First-principles data

r2SCAN-L run on La6HfSc2 (C2/m), C2/m site ordering, fraction of unlike pairs = 67% (remark: doubtful: it includes the strain energy of another functional's geometry) finished: energy difference ΔE with respect to the Immm ordered configuration = 1.263 meV per atom
GGA-PBEsol run on CaZnO2 (Pmmn) finished: formation energy from the elements = -2.16 eV per atom